## one N atom filling a single Mo vacancy 3.1 Å beneath the Si-terminated (112) facet of tetragonal-phase MoSi2, N relaxes off the site
rev-vdW-DF2 results
signed vertical distance of N above the clean slab's top atoms: -2.03 Å
distance of N from the ideal lattice position: 1.46 Å
closest nitrogen–silicon contact distance: 1.78 Å
Bader charge on N: -2.34 e
maximal displacement magnitude among host atoms: 0.61 Å